{"formula": "rhombohedral Sc4Au3In", "sg": "No. 166", "case": "P = 3 GPa", "xc": "HSE", "remark": "without LO-TO splitting", "top optical phonon [cm-1]": 233}
{"formula": "cubic Ca3AlO", "sg": "No. 221", "xc": "HSE", "remark": "without LO-TO splitting", "top optical phonon [cm-1]": 282}